PET-MAD-S 1.6 (machine-learned potential) run on Y2Pt2GaSn2 [P1] finished: mixing energy relative to Y₂Pt₂Ga₃ and Y₂Pt₂Sn₃ in the C2/m structure = -5.176 meV per atom